At the DFT-r2SCAN level, NiRhPtZn (F-43m) shows a Bader partial charge averaged over Ni sites of 0.38 e, a Bader partial charge averaged over Rh sites of -0.23 e, a Bader partial charge averaged over Pt sites of -0.72 e and a Bader partial charge averaged over Zn sites of 0.57 e.
At the r2SCAN+rVV10 level, cesium gallium sulfide (Cs3Ga2S4) (C2/c) shows a Bader partial charge averaged over Cs sites of 0.80 e, a Bader partial charge averaged over Ga sites of 1.05 e and a Bader partial charge averaged over S sites of -1.12 e.